DFT results

## C, sheet, -0.8% in-plane biaxial strain
r²SCAN results
mean distance to the closest neighbouring atom: 1.408 Å
thickness between the outermost atoms: 0.000 Å
distance from carbon to the closest atom in its first coordination shell: 1.408 Å
longest C bond length in the first coordination shell: 1.408 Å

## monoclinic AlGa<sub>3</sub>As<sub>3</sub>Sb (Cm, No. 8), strained +1.8% in shear between [010] and [100]
GGA-PBEsol results
mean distance to the closest neighbouring atom: 2.470 Å
distance from arsenic to the closest atom in its first coordination shell: 2.433 Å
longest As bond length in the first coordination shell: 2.497 Å

## tetragonal Sn<sub>2</sub>Re<sub>5</sub>ScC<sub>2</sub> (I4/mmm, No. 139), keeping the ScMn<sub>5</sub>Sn<sub>2</sub>C<sub>2</sub> lattice
GGA-PBE results
mean distance to the closest neighbouring atom: 2.211 Å
average of the 2 shortest interatomic distances from the Re site: 2.030 Å

## trigonal Nb<sub>2</sub>WC<sub>3</sub> (P-3m1, No. 164), +2% biaxial strain in (0001), no Poisson relaxation
GGA-PBE results
mean distance to the closest neighbouring atom: 2.242 Å
distance from tungsten to the closest atom in its first coordination shell: 2.222 Å
longest W bond length in the first coordination shell: 2.222 Å